* tetragonal germanium dioxide, Ag$_{\mathrm{Ge}}$, charge -1, spin 1, about D2h symmetry, nucleus: Ge with 6 O at 1.82 to 1.93 Å, 2.91 Å from the atom with the most spin, mean of 2 alike: DD-PBE0 on HSE06 geometries quadrupole coupling eQVzz/h of ⁷³Ge -29.9 MHz, net spin on the atom (in its Voronoi cell) -0.002 electrons
* α-Al2O3 (R-3c), Ge on Al's site next to Ge on Al's site, charge -1, spin 1/2, about C1 symmetry, nucleus: Ge with 6 O at 2.05 to 2.31 Å, part of the defect, 3.43 Å from the atom with the most spin: r2SCAN on HSE06 geometries (remark: this charge is never the stable one) quadrupole coupling eQVzz/h of ⁷³Ge -19.4 MHz, net spin on the atom (in its Voronoi cell) 0.003 electrons